When a substitutional cadmium impurity in Si (charge 0, spin 1, about C3v symmetry, nucleus: Si with 4 Si at 2.36 Å, 5.84 Å from the atom with the most spin, mean of 6 alike) is calculated with HSE06 (remark: the ground state is unsure), the spin density integrated over the atom's Voronoi cell is 0.015 electrons, the l = 0 projected spin population in the atom's PAW sphere is 0.001 electrons, the p-orbital spin population in the atom's PAW sphere is 0.006 electrons and the d-orbital spin population in the atom's PAW sphere is 0.001 electrons.